| Crystal | Symmetry | Case | Method | Remark | net magnetic moment μ [μ_B/atom] | observed |
|---|---|---|---|---|---|---|
| NiIrCo2 intermetallic | #22 | - | LDA | - | 0.87 | - |
| Ta2CrMn2Fe intermetallic | #12 | - | r2SCAN+rVV10 | doubtful | 0.79 | - |
| Mn2W intermetallic | #12 | - | r2SCAN+SOC | - | 0.89 | - |
| cobalt nickel cadmium nitride (Co2NiCdN) | #123 | - | PBEsol | - | 0.38 | - |
| L12 Fe3Ge | - | -1.6% isotropic strain within the (001) plane | LAK | - | 2.00 | unstrained Fe3Ge (cubic L1_2 (ε1), Pm-3m): saturation moment per atom = 1.65 μB (0 K) |
| strontium manganese iodide (Sr2MnI6) | #162 | - | LDA | - | 0.56 | - |
| V2MoFe intermetallic | #225 | constrained to the V2CrFe lattice | WC | - | 0.00 | - |
| alpha-O | - | external pressure of 3 GPa | r2SCAN+D3(BJ)+SOC | - | 1.00 | - |
| Fr2MoOI5 | #107 | - | r2SCANh | not the ground state | 0.11 | - |
| MgHfFe4 intermetallic | #216 | - | PBEsol | - | 0.91 | - |
| gadolinium iridium silicide (GdIr2Si2) | #139 | - | r²SCAN | - | 0.00 | - |
| GdCuOSe | #129 | under uniaxial strain of +0.75% in the [100] direction | PBEsol+SOC | - | 1.74 | - |
| CaFeOS | #4 | (100) biaxial strain, ε∥ = +2.4%, ε⊥ = 0 | HISS | - | 0.00 | - |
| VF2Cl2 | #13 | external pressure of 6 GPa | r2SCAN+D3(BJ) | - | 0.20 | - |
| MnCu8 intermetallic | #139 | - | HSEsol | not the ground state | 0.50 | - |
| Ni3PtAu4 | R-3m | - | LDA | - | 0.13 | - |